Simulation summary

* low-density non-crystalline InGaZnO₄ (mass density 5.24 g/cm³), In atom (bonded to 6 O; 3.96 Å from the defect) at interstitial H (charge -1; as a hydroxyl; nearest metals Zn at 2.5 Å, Ga at 2.5 Å, In at 2.6 Å, In at 2.7 Å and Zn at 3.0 Å): r²SCAN (remark: not checked against measurements; a learned potential made the glass; metals trap two of the electrons, and in HSE06 such forms are almost never as stable as charge +1; includes a lasting rearrangement of the glass; without the cell's charged background, about 0.2 eV higher per unit of positive charge; with the core hole its sign may differ) initial-state contribution to the In 1s binding energy shift from the average over In atoms in the defect-free film -0.45 eV, initial-state ΔBE(In 1s) vs. the same atom without the defect -0.23 eV